Cd<sub>2</sub>Hg<sub>2</sub>S<sub>3</sub>Se in Pmm2, orthorhombic, 2 + 2 superlattice | Stillinger-Weber (force field) | volume per atom: 26 Å³ per atom
In<sub>3</sub>Ga<sub>3</sub>P<sub>5</sub>As in Cm, monoclinic, 1 + 1 superlattice | DFT (PBE) | calculated VBM–CBM gap: 0.7 eV
In<sub>2</sub>Ga<sub>2</sub>Sb<sub>3</sub>As in Pm, monoclinic, 2 + 2 superlattice | DFT (PBE) | E<sub>f</sub>: -0.1 eV per atom
YCu2SiGe in I4mm | DFT (PBEsol) | volume per atom: 16 Å³ per atom
cubic CsGeBr3 in Pm-3m | DFT (PBEsol) | E<sub>f</sub>: -1.3 eV per atom
Pd<sub>4</sub>SnPbGe<sub>2</sub> in Pm, monoclinic, 1 + 1 superlattice | PET-OMat-S (machine-learned potential) | θ<sub>D</sub> from elastic constants: 231.5 K
FeSeS in Pmn2<sub>1</sub>, orthorhombic | mBJ | m<sub>h</sub>* (harmonic average over directions): 0.809 m_e
SnGeSe<sub>4</sub> in P-3m1, trigonal, 1 + 1 superlattice | PBE+D3 (remark: doubtful: it includes the strain energy of another functional's geometry) | E<sub>f</sub>: -0.2 eV per atom
Ga<sub>2</sub>SeS, sheet, two layers, parallel, Se over S | optB88-vdW (remark: doubtful) | ionization energy: 6.3 eV
TaNbCN in P3m1, 2 + 2 superlattice | DFT (PBE) | E<sub>f</sub>: -0.7 eV per atom
Fe<sub>2</sub>NiB<sub>3</sub> in Cmcm, orthorhombic | DFT (PBE) (remark: doubtful: the average over energy may be far from the value at the Fermi level itself, and can even change the other way) | average DOS within approximately ±0.4 eV of the Fermi level: 0.549 states/eV per atom | spin polarization near the Fermi level: -21.76 %
SnS2, sheet, two layers, parallel, S over a deeper S | HSEsol | calculated E<sub>g</sub>^dir: 2.512 eV
HfZrTa<sub>2</sub>S<sub>8</sub> in P2/m, monoclinic | PBE+D3(BJ) | lattice constant a: 6.009 Å | lattice parameter b: 3.447 Å | lattice parameter c: 11.50 Å | volumetric mass density: 6.192 g cm⁻³ | average nearest-neighbor distance: 2.482 Å | conventional unit cell angle β: 90.13 deg
TiMoSeS in P3m1, trigonal | DFT (PBEsol) | volume per atom: 15 Å³ per atom
Nb<sub>2</sub>AsP in Imm2, orthorhombic | PET-OMat-S (machine-learned potential) | E<sub>f</sub>: -0.8 eV per atom
CdF<sub>2</sub>, sheet | PBE+D3(BJ) | electron affinity χ: 4.9 eV
ZnHfO3 in R-3c | DFT (PBEsol) | m<sub>h</sub>* (harmonic average over directions): 1.443 m_e
h-ScN in P6<sub>3</sub>/mmc, hexagonal | DFT (PBEsol) | m<sub>h</sub>* (harmonic average over directions): 0.334 m_e
AlBN<sub>2</sub> in P3m1, trigonal | DFT (PBEsol) | lattice constant a: 2.851 Å | lattice parameter c: 4.665 Å | volumetric mass density: 3.327 g cm⁻³ | average nearest-neighbor distance: 1.641 Å | mean interatomic distance between aluminum and its 4 nearest neighbouring atoms: 1.823 Å
MoS2, sheet, two layers, turned 180°, S over S | DFT-LDA | electron affinity χ: 4.4 eV
Al3Ga3P2As2Sb2 in Pm, 1 + 1 superlattice | DFT (PBEsol) | E<sub>f</sub>: -0.3 eV per atom
CrMoN<sub>2</sub> in P3m1, trigonal, 4 + 4 superlattice | vdW-DF (remark: doubtful: it includes the strain energy of another functional's geometry) | E<sub>f</sub>: -0.5 eV per atom
CdMgZn<sub>2</sub>Se<sub>2</sub>S<sub>2</sub> in Cmm2, orthorhombic, 1 + 1 superlattice | DFT (PBE) | volume per atom: 24 Å³ per atom
LiScS2 in P-6m2 | DFT (PBEsol) | E<sub>f</sub>: -1.6 eV per atom
MoWSi<sub>4</sub> in Pmmn, orthorhombic, 2 + 2 superlattice | LAK (remark: doubtful: it includes the strain energy of another functional's geometry) | E<sub>f</sub>: -0.3 eV per atom
Na2TaNbO6 in R3 | r2SCAN meta-GGA | calculated VBM–CBM gap: 3.3 eV
ScGaIn<sub>2</sub>O<sub>6</sub> in P-6m2, hexagonal, 1 + 1 superlattice | DFT (PBEsol) | volumetric mass density: 5.998 g cm⁻³ | average nearest-neighbor distance: 2.034 Å | lattice constant a: 3.390 Å | lattice parameter c: 12.24 Å | mean interatomic distance between scandium and its 5 nearest neighbouring atoms: 2.021 Å | mean interatomic distance between gallium and its 5 nearest neighbouring atoms: 1.952 Å
Zr2SSeTe2 in P3m1 | PBE+D3(BJ) | E<sub>f</sub>: -1.2 eV per atom
L10 CoPt in P4/mmm, 1 + 1 superlattice | PET-OMat-S (machine-learned potential) | E<sub>f</sub>: -0.1 eV per atom
InTe, sheet, two layers, turned 180°, Te over a hollow | PET-OMat-S+D3(BJ) (machine-learned potential) | bilayer E<sub>bind</sub> per unit area: 0.314 J m-2
Sr<sub>2</sub>TaSnO<sub>6</sub> in P4/mmm, tetragonal | MACE-MPA-0 (machine-learned potential) | bulk modulus B<sub>0</sub>: 93 GPa
AuCuSn in I4/mmm, tetragonal | DFT-LDA | average DOS within approximately ±0.4 eV of the Fermi level: 0.312 states/eV per atom